Compound & Space group & Case & Method & Remark & Result & experiment \\
\hline
BiRuY & F$\bar{4}$3m & neutral bismuth vacancy (V$_{\mathrm{Bi}}$), supercell of 24 atoms & TPSS & - & density of states within about 0.4 eV of the Fermi energy 0.992 states/eV per atom & - \\
barium tin tetrafluoride & P4/nmm & ultrathin sheet, 2L & PBE0@PBE & - & EA 1.5 eV & - \\
GeCSi$_2$O$_8$ & C2 & - & r2SCAN & - & hole conductivity effective mass (directional harmonic mean) 2.598 m_e; enthalpy of mixing ΔH$_{mix}$ from the C2221 end members GeSiO$_4$ and CSiO$_4$ 26.63 meV atom⁻¹ & - \\
Mo$_2$TaB$_6$ & P6/mmm & - & PBEsol & - & a-axis lattice constant 3.057 Å; lattice constant c 9.752 Å & - \\
NaCl-type potassium iodide & - & (001) slab, 7.0 Å slab & HSE06@PBE & - & EA 1.5 eV & KI (Fm-3m): electron affinity = 1.1 eV \\
Sn$_2$AgPd$_2$ & P3m1 & - & PET-OMat-S (machine-learned potential) & - & lowest q = 0 optical phonon frequency ν$_{opt}$ (minus sign if imaginary) 73.68 cm-1 & - \\
cubic aluminium nitride & F$\bar{4}$3m & (110) slab, 18.6 Å slab & PBEsol & - & specific surface energy 2.4 J/m² & - \\
VHfO$_4$ & I4$_1$md & (110) slab, 7.1 Å slab & r2SCAN & - & EA 5.1 eV & - \\
ceria (CeO2) & Fm-3m & (111) surface, 6.3 Å film & PBE & - & EA 4.5 eV & CeO2 (Fm-3m): electron affinity = 4 eV (from conduction band minimum versus vacuum) \\
ZnHgSeTe & R3m & (11$\bar{2}$0) slab, 4.2 Å slab & PBE & doubtful: it includes the strain energy of another functional's geometry & specific surface energy 0.1 J/m² & - \\
Cd3SSeTe & Imm2 & (010) face, 8.9 Å thin film & PW91 & - & EA 4.3 eV & - \\
Cs$_2$GeCS & P$\bar{6}$m2 & - & PBEsol & - & average volume per atom 26 Å3/atom & - \\